## p(2×2)-O/Ir(111) (0.25 ML, fcc hollow), surface Ir atom (bonded to 9 Ir, and to P of the adsorbate; 1.0 Å below the adsorbate-free surface's top heavy atom) beside intact adsorbed PCl3, adsorbed at an areal density of 0.98/nm²
r2SCAN+rVV10 results
remark: at best metastable, as a reacted form is lower
smallest bond length d(Ir–Ir): 2.73 angstrom
maximum bond distance r_max(Ir–Ir): 2.87 angstrom
surface–adsorbate Ir–P bond length: 2.18 angstrom